Calculated properties

BiBeCl5 in P21/c was studied in r²SCAN+rVV10, where its magnetic moment per atom equals 0.00 μ_B/atom.